Computed values

- SnSSe, sheet, +3% biaxial strain in its plane: r2SCAN+D3(BJ) (remark: doubtful) CBM depth below vacuum 5.2 eV
- HfSn2S5Se, sheet, +0.75% biaxial strain in its plane: HSE06@PBE (remark: doubtful) CBM depth below vacuum 5.4 eV
- InTe, 2D form: HSE06@PBE CBM depth below vacuum 3.9 eV
- Sb2SeTe2, 2D form, +3% uniaxial strain along the shortest lattice vector: HSE06@PBE CBM depth below vacuum 4.5 eV
- AgPb4O4Cl, 2D form: r2SCAN+rVV10 CBM depth below vacuum 2.7 eV
- WSTe, 2D form: HSE06+D3(BJ) (remark: doubtful) CBM depth below vacuum 3.8 eV
- VReSe2S2, sheet, +1% uniaxial strain in its plane, at right angles to a shortest lattice vector, other dimensions held: PW91 (remark: doubtful) CBM depth below vacuum 4.3 eV
- Bi2SeTe2, 2D form: r²SCAN (remark: doubtful) CBM depth below vacuum 4.8 eV